Computed values

1. rutile TiO2 [P4_2/mnm, No. 136], substitutional Mo impurity at the Ti site, charge +1, spin 1/2, about Cs symmetry, nucleus: O with 2 Ti at 1.95 to 2.01 Å and 1 Mo at 1.98 Å, 1.98 Å from the atom with the most spin, mean of 2 alike: DFT-HSE06 (remark: its structure isn't quite that of the measured centre) a_iso(¹⁷O) 1.95 MHz, anisotropic part b of the ¹⁷O hyperfine interaction (A∥ = a_iso + 2b) -6.70 MHz, quadrupolar coupling constant χ of oxygen-17 -1.82 MHz, EFG asymmetry parameter η 0.67, Voronoi spin population of the atom 0.040 electrons, p-orbital spin population in the atom's PAW sphere 0.015 electrons
2. alpha-Al2O3 [R-3c], C on O's site next to Y on Al's site, charge -1, spin 1/2, about C1 symmetry, nucleus: O with 3 Al at 1.81 to 1.95 Å and 1 Y at 2.12 Å, 4.2 Å from the atom with the most spin: DD-PBE0 on HSE06 geometries a_iso(¹⁷O) -9.99 MHz, anisotropic part b of the ¹⁷O hyperfine interaction (A∥ = a_iso + 2b) -2.60 MHz, quadrupolar coupling constant χ of oxygen-17 3.16 MHz, Voronoi spin population of the atom 0.014 electrons
3. baddeleyite-type HfO2, Ca–Ta complex (Ca_Hf–Ta_Hf), charge -2, spin 1/2, about C1 symmetry, nucleus: O with 3 Hf at 2.09 to 2.29 Å and 1 Ta at 2.26 Å, 2.26 Å from the atom with the most spin: r2SCAN on HSE06 geometries (remark: in a test radical the isotropic part was over 25% off the all-electron value) a_iso(¹⁷O) -3.51 MHz, anisotropic part b of the ¹⁷O hyperfine interaction (A∥ = a_iso + 2b) -3.69 MHz
4. monoclinic ZrO2 [P2_1/c, No. 14], La–N complex (La_Zr–N_O), charge -1, spin 1/2, on the O site with 4 Zr at a mean 2.21 Å, about C1 symmetry, nucleus: O with 4 Zr at 2.12 to 2.36 Å, 2.6 Å from the atom with the most spin: DFT-HSE06 (remark: this charge is never the stable one) a_iso(¹⁷O) -14.4 MHz, anisotropic part b of the ¹⁷O hyperfine interaction (A∥ = a_iso + 2b) -5.62 MHz, quadrupolar coupling constant χ of oxygen-17 -0.85 MHz, EFG asymmetry parameter η 0.68, Voronoi spin population of the atom 0.032 electrons, net s-electron spin within the atom's projector augmented-wave sphere 0.002 electrons
5. quartz (SiO2) [P3_221, No. 154], Mg–Li complex (Mg_Si–Li_i), charge +1, spin 1, about C2 symmetry, nucleus: O with 1 Si at 1.68 Å and 1 Mg at 1.96 Å, with the most spin, mean of 2 alike: DFT-HSE06 (remark: the ground state is unsure) a_iso(¹⁷O) -21.7 MHz, anisotropic part b of the ¹⁷O hyperfine interaction (A∥ = a_iso + 2b) -64.8 MHz, quadrupolar coupling constant χ of oxygen-17 -14.8 MHz, EFG asymmetry parameter η 0.44, Voronoi spin population of the atom 0.868 electrons, net s-electron spin within the atom's projector augmented-wave sphere 0.012 electrons
6. HfSiO4 [I4_1/amd, No. 141], Si–Y complex (Si_Hf–Y_Hf), charge -2, spin 1/2, about C1 symmetry, nucleus: O with 1 Si at 1.59 Å and 1 Hf at 2.08 Å, 2.72 Å from the atom with the most spin: PBEsol on HSE06 geometries a_iso(¹⁷O) -62.3 MHz, anisotropic part b of the ¹⁷O hyperfine interaction (A∥ = a_iso + 2b) -5.59 MHz, quadrupolar coupling constant χ of oxygen-17 -2.39 MHz, Voronoi spin population of the atom 0.057 electrons
7. monoclinic Ga2O3, Ca–In complex (Ca_Ga–In_Ga), charge +1, spin 1, on the Ga site with 6 O at a mean 2.00 Å and the Ga site with 6 O at a mean 2.00 Å, about C1 symmetry, nucleus: O with 2 Ga at 1.90 to 2.07 Å and 1 Ca at 2.31 Å, 3.67 Å from the atom with the most spin: PBEsol on HSE06 geometries a_iso(¹⁷O) -12.6 MHz, anisotropic part b of the ¹⁷O hyperfine interaction (A∥ = a_iso + 2b) -39.6 MHz, quadrupolar coupling constant χ of oxygen-17 -7.39 MHz, Voronoi spin population of the atom 0.541 electrons
8. rutile SnO2 [P4_2/mnm, No. 136], Al–Zn complex (Al_Sn–Zn_Sn), charge -2, spin 1/2, about Cs symmetry, nucleus: O with 1 Al at 1.96 Å and 2 Sn at 2.05 to 2.06 Å, 2.69 Å from the atom with the most spin, mean of 2 alike: DD-PBE0 on HSE06 geometries a_iso(¹⁷O) -3.34 MHz, anisotropic part b of the ¹⁷O hyperfine interaction (A∥ = a_iso + 2b) -4.03 MHz, quadrupolar coupling constant χ of oxygen-17 5.78 MHz, Voronoi spin population of the atom 0.020 electrons